Simulation summary

Compound; Space group; System; Functional; Magnetic moment of Co [μB]
Ru; P6_3/mmc; cobalt impurity atom on the (0001) facet, cobalt replacing a surface-layer ruthenium atom in the middle of the terrace, one solute per 8.1 Å of step, for the close-packed B step with a triangular microfacet on unreconstructed vicinal (01-19), terraces of mean width 10.5 Å separated by alternating A and B steps; RPBE on rescaled PBEsol geometries; 1.5